Simulation summary

| compound | system | method | remark | piezoelectric coefficient d33 [pm/V] | piezoelectric coefficient d31 [pm/V] | piezoelectric coefficient d32 [pm/V] | piezoelectric coefficient d15 [pm/V] | piezoelectric coefficient d24 [pm/V] | effective piezoelectric coefficient d33,f of a clamped film along c [pm/V] |
|---|---|---|---|---|---|---|---|---|---|
| Pca2_1 Hf0.5Zr0.5O2:Sr with 3.12% Sr on the cation sublattice and 1.56% compensating plus 1.56% uncompensated V_O on the O sublattice | no applied stress, random alloy modelled by one Zr16Hf15SrO62 SQS, single-domain, axis convention: 1 the longest axis, 3 parallel to P on the fluorite-referenced branch | r2SCAN+rVV10 | not checked against measurements | -1.8 | -1.2 | -2.2 | 0.2 | 8.9 | -2.92 |